We ran RPBE on rescaled r2SCAN geometries on the bound Cl–vacancy pair, with the vacancy on the Si site, in Ni2Si (dinickel silicide) (Pnma) (remark: not checked against measurements; the small cell strains the interstitial, raising its energy) and found that its log10 of the vacancy concentration per host atom required to trap 50% of the Cl at 100 °C is -52.6, its log10 of the vacancy concentration per host atom required to trap 50% of the Cl at 400 °C is -29.6 and its log10 of the vacancy concentration per host atom required to trap 50% of the Cl at 800 °C is -18.9.

We ran r²SCAN on an In atom (bonded to 6 O; 3.79 Å from the defect) at an O vacancy holding two H (charge 0; as two H on metals; the missing O was bonded to 3 In and 1 Ga; nearest metals Ga at 1.8 Å, In at 2.3 Å, In at 2.4 Å, In at 2.5 Å and In at 3.6 Å) in amorphous In-Ga-Zn oxide (In:Ga:Zn = 10:1:1) (remark: not checked against measurements; a learned potential made the glass; includes a lasting rearrangement of the glass; with the core hole its sign may differ) and found that its initial-state In 1s binding energy relative to the average for indium in the defect-free film is 0.00 eV and its change in the atom's initial-state In 1s binding energy on introducing the defect is -0.02 eV.